{"formula": "Li2InSbSe4", "sg": "I-4m2", "case": "(100) surface, 11.1 Å film", "xc": "r2SCAN", "electron affinity (EA) [eV]": 4.60}